At the HSE06 on r2SCAN geometries level, an O atom (bonded to 4 In; 3.75 Å from the defect) at an O vacancy holding two H (charge 0; as two H on metals; the missing O was bonded to 2 In and 1 Zn; nearest metals Zn at 2.0 Å, In at 2.2 Å, In at 2.5 Å, Zn at 2.7 Å and In at 3.5 Å) in a-InZnO (In:Zn = 5:1) (remark: such values missed their lab check; a learned potential made the glass; includes a lasting rearrangement of the glass; the sign means little, as η is near 1) shows a quadrupole coupling C_Q of ¹⁷O of 2.71 MHz.
At the HSE06 on r2SCAN geometries level, an O atom (bonded to 4 In; 3.93 Å from the defect) at interstitial H (charge -1; as H on metal; nearest metals In at 1.8 Å, In at 2.0 Å, In at 3.1 Å, In at 3.2 Å and In at 3.2 Å) in amorphous-phase In2O3 (remark: such values missed their lab check; a learned potential made the glass; usually not the lowest form at this charge) shows a quadrupole coupling C_Q of ¹⁷O of -1.90 MHz.